Simulation summary

Q: What does ωB97M-V/SMD//B3LYP-D4 give for the second transition state in the aqueous cleavage of the Hf-O bond of Hf(OH)3-OAl(OH)2(H2O) (a cluster model of doped or mixed HfO2) by HF2⁻ (3 further explicit waters, etchant at 1 mol/L, a path on which the metal first binds the new group; at this point: Hf-F forms)?
A: The Wiberg bond order between the central Hf and the leaving O is 0.54, the IAO charge on the central Hf atom is 1.86 e, the leaving-oxygen IAO charge is -0.88 e and the Hf-F WBO (bond being formed) is 0.08.

Task: estimate the ωB97M-V/SMD//B3LYP-D4 result for the first intermediate in the aqueous cleavage of the Hf-O bond of Hf(OH)3-OSi(OH)3 (a cluster model of a silicate of Hf) by HCl (3 further explicit waters, etchant at 1 mol/L, its parts already together, a path on which the metal first binds the new group; at this point: with the bond whole and a new group other than water on the metal).
Answer: Wiberg bond order between the central Hf and the leaving O 0.74, IAO charge on the central Hf atom 1.63 e, leaving-oxygen IAO charge -0.95 e and bond order (Wiberg) of the new Hf–Cl linkage 0.66

Task: estimate the ωB97M-V/SMD//B3LYP-D4 result for transition state 2 for aqueous-phase rupture of the Hf–O bond by HF plus H3O⁺ in a Hf(OH)3-OHf(OH)3 cluster representing HfO2 (3 further explicit waters, etchant at 1 mol/L, its parts already together, a path on which the metal first binds the new group; at this point: Hf-O breaks).
Answer: Wiberg bond order between the central Hf and the leaving O 0.05, IAO charge on the central Hf atom 1.86 e and leaving-oxygen IAO charge -0.83 e

Task: estimate the ωB97M-V/SMD//B3LYP-D4 result for the first transition state in the aqueous cleavage of the Hf-O bond of Hf(OH)3-OZr(OH)3 (a cluster model of doped or mixed HfO2) by F⁻ (3 further explicit waters, etchant at 1 mol/L, a path on which the metal first binds the new group; at this point: Hf-F forms).
Answer: Wiberg bond order between the central Hf and the leaving O 0.78, IAO charge on the central Hf atom 1.74 e, leaving-oxygen IAO charge -0.86 e and Hf-F WBO (bond being formed) 0.08

Task: estimate the ωB97M-V/SMD//B3LYP-D4 result for the second transition state in the aqueous cleavage of the Hf-O bond of Hf(OH)3-OY(OH)2(H2O) (a cluster model of doped or mixed HfO2) by HF (3 further explicit waters, etchant at 1 mol/L, a path on which the metal first binds the new group; at this point: Hf-O breaks).
Answer: Wiberg bond order between the central Hf and the leaving O 0.07, IAO charge on the central Hf atom 1.81 e and leaving-oxygen IAO charge -0.94 e

Task: estimate the ωB97M-V/SMD//B3LYP-D4 result for the first intermediate in the aqueous cleavage of the Hf-O bond of Hf(OH)3-OHf(OH)3 (a cluster model of HfO2) by oxalic acid (3 further explicit waters, etchant at 1 mol/L, a path on which the metal first binds the new group; at this point: with the bond whole and a new group other than water on the metal).
Answer: Wiberg bond order between the central Hf and the leaving O 0.45, IAO charge on the central Hf atom 1.75 e and leaving-oxygen IAO charge -0.81 e

Task: estimate the ωB97M-V/SMD//B3LYP-D4 result for the third transition state in the aqueous cleavage of the Hf-O bond of Hf(OH)3-OTi(OH)3 (a cluster model of doped or mixed HfO2) by H2O2 (keeping its O-O bond) (3 further explicit waters, etchant at 1 mol/L, a path on which the metal first binds the new group; at this point: Hf-O breaks).
Answer: Wiberg bond order between the central Hf and the leaving O 0.07, IAO charge on the central Hf atom 1.79 e and leaving-oxygen IAO charge -0.82 e

Task: estimate the ωB97M-V/SMD//B3LYP-D4 result for the third transition state in the aqueous cleavage of the Hf-O bond of Hf(OH)3-OY(OH)2(H2O) (a cluster model of doped or mixed HfO2) by HF with H3O⁺ (3 further explicit waters, etchant at 1 mol/L, its parts already together, a path on which the metal first binds the new group; at this point: Hf-O breaks).
Answer: Wiberg bond order between the central Hf and the leaving O 0.04, IAO charge on the central Hf atom 1.82 e and leaving-oxygen IAO charge -0.70 e

Q: What does ωB97M-V/SMD//B3LYP-D4 give for the first activated complex formed as H3PO4 splits the hafnium–oxygen bond of Hf(OH)2F-OHf(OH)3 (a cluster mimicking HfO2) in aqueous solution (3 further explicit waters, etchant at 1 mol/L, a path on which the metal first binds the new group; at this point: Hf-O forms)?
A: The Wiberg bond order between the central Hf and the leaving O is 0.45, the IAO charge on the central Hf atom is 1.79 e, the leaving-oxygen IAO charge is -0.82 e and the Hf-O WBO (bond being formed) is 0.12.

Q: What does ωB97M-V/SMD//B3LYP-D4 give for the third transition state in the aqueous cleavage of the Hf-O bond of Hf(OH)3-OHf(OH)3 (a cluster model of HfO2) by HO2⁻ (keeping its O-O bond) (3 further explicit waters, etchant at 1 mol/L, a path on which the metal first binds the new group; at this point: Hf-O breaks)?
A: The Wiberg bond order between the central Hf and the leaving O is 0.06, the IAO charge on the central Hf atom is 1.74 e and the leaving-oxygen IAO charge is -0.90 e.

Task: estimate the ωB97M-V/SMD//B3LYP-D4 result for the first intermediate in the aqueous cleavage of the Hf-O bond of Hf(OH)3-OHf(OH)3 (a cluster model of HfO2) by acetic acid (3 further explicit waters, etchant at 1 mol/L, a path on which the metal first binds the new group; at this point: with the bond whole and a new group other than water on the metal).
Answer: Wiberg bond order between the central Hf and the leaving O 0.45, IAO charge on the central Hf atom 1.71 e and leaving-oxygen IAO charge -0.82 e

Task: estimate the ωB97M-V/SMD//B3LYP-D4 result for the third transition state in the aqueous cleavage of the Hf-O bond of Hf(OH)3-OTi(OH)3 (a cluster model of doped or mixed HfO2) by H3PO4 (3 further explicit waters, etchant at 1 mol/L, a path on which the metal first binds the new group; at this point: Hf-O breaks).
Answer: Wiberg bond order between the central Hf and the leaving O 0.05, IAO charge on the central Hf atom 1.85 e and leaving-oxygen IAO charge -0.77 e

Task: estimate the ωB97M-V/SMD//B3LYP-D4 result for the first transition state in the aqueous cleavage of the Hf-O bond of HfF3-OSi(OH)3 (a cluster model of a silicate of Hf) by HF2⁻ (3 further explicit waters, etchant at 1 mol/L, a path on which the metal first binds the new group; at this point: Hf-F forms).
Answer: Wiberg bond order between the central Hf and the leaving O 0.70, IAO charge on the central Hf atom 1.85 e, leaving-oxygen IAO charge -0.98 e and Hf-F WBO (bond being formed) 0.10

Task: estimate the ωB97M-V/SMD//B3LYP-D4 result for the third transition state in the aqueous cleavage of the Hf-O bond of Hf(OH)3-OSi(OH)3 (a cluster model of a silicate of Hf) by H3PO4 (3 further explicit waters, etchant at 1 mol/L, a path on which the metal first binds the new group; at this point: Hf-O breaks).
Answer: Wiberg bond order between the central Hf and the leaving O 0.07, IAO charge on the central Hf atom 1.77 e and leaving-oxygen IAO charge -0.91 e

Task: estimate the ωB97M-V/SMD//B3LYP-D4 result for the first intermediate in the aqueous cleavage of the Hf-O bond of Hf(OH)3-OHf(OH)3 (a cluster model of HfO2) by F⁻ (1 further explicit water, etchant at 1 mol/L, a path on which the metal first binds the new group; at this point: with the bond whole and a new group other than water on the metal).
Answer: Wiberg bond order between the central Hf and the leaving O 0.84, IAO charge on the central Hf atom 1.78 e, leaving-oxygen IAO charge -0.88 e and bond order (Wiberg) of the new Hf–F linkage 0.61

Task: estimate the ωB97M-V/SMD//B3LYP-D4 result for the first transition state in the aqueous cleavage of the Hf-O bond of Hf(OH)3-OY(OH)2(H2O) (a cluster model of doped or mixed HfO2) by HF (3 further explicit waters, etchant at 1 mol/L, a path on which the metal first binds the new group; at this point: Hf-F forms).
Answer: Wiberg bond order between the central Hf and the leaving O 0.52, IAO charge on the central Hf atom 1.76 e, leaving-oxygen IAO charge -0.82 e and Hf-F WBO (bond being formed) 0.08